DFT results

Ni8SiB2 (C2/m) by r2SCAN meta-GGA → unscreened plasma energy of free electrons 3.62 eV, least unscreened plasma energy over polarisations 3.39 eV, lowest plasmon 16.51 eV, plasmonic quality −ε1/ε2 at 633 nm 0.44, sunlight absorbed by an opaque piece 36 %, daylight through a 10 nm film 28 %
Ba2CaSb2 (P21/c) by r2SCAN+rVV10 → elastic constant (C46) 1.7 GPa
Zn2Mo3O8 (P6_3mc) by r2SCAN+U → distance to the next valence band 0.00 eV
CuAu4Zn5 (P4/mmm) by r2SCAN meta-GGA → colour CIELAB (L*) 84, colour CIELAB (a*) 4, colour CIELAB (b*) 2, colour CIELAB (C*) 5
neptunium tetrachloride (I4_1/amd), 237Np Mössbauer resonance by r2SCAN meta-GGA → isomer shift against NpAl2 (Np) 0.00 mm/s
CsTlHg2Se4 (I222) by r2SCAN+rVV10 → field gradient Vzz (Cs) 4.58 ×10²¹ V/m², field gradient's asymmetry (Cs) 0.21, quadrupole coupling size (Cs) 0.380 MHz, highest NQR line (Cs) 0.081 MHz, field gradient Vzz (Tl) -2.75 ×10²¹ V/m², field gradient's asymmetry (Tl) 0.90
ScZrFeIr (F-43m) by r2SCAN meta-GGA → states at Fermi level with spin-orbit coupling 0.37 per eV per atom, cohesive energy with spin-orbit coupling 5.72 eV/atom
BaMnSiSe4 (P2_1/m) by r2SCAN+rVV10 → bulk modulus 35 GPa
KSbTeSe (P3m1) by r2SCAN+rVV10 → energy above hull 32 meV/atom, cohesive energy 2.91 eV/atom, density 4.76 g/cm³, formation energy with spin-orbit coupling -0.671 eV/atom
C17H23Cl2N3O2Zn (P1) by r2SCAN+rVV10 → electron density of states mass 6.3 m_e, effective density of conduction states at 300 K 4e+20 per cm³, distance to the next conduction band 0.37 eV, hole mass 5.8 m_e, hole density of states mass 6.5 m_e, effective density of valence states at 300 K 4.1e+20 per cm³
CuFeBr4 (C222_1) by HSE06 hybrid DFT → sizes of the largest moments within atomic spheres (Fe) 3.90 μB, sizes of the largest moments within atomic spheres (Br) 0.13 μB
Hf3CoRh2 (P4/mmm) by r2SCAN meta-GGA → mean Bader basin volume (Hf) 13.6 Å³, mean Bader basin volume (Co) 17.8 Å³, mean Bader basin volume (Rh) 21.2 Å³